Formula & Symmetry & Functional & Maximum first-shell As–neighbour separation r$_{max}$ [angstrom] \\
\hline
orthorhombic Ga$_{2}$AlAs$_{3}$ & Imm2 & DFT (PBEsol) & 2.459 \\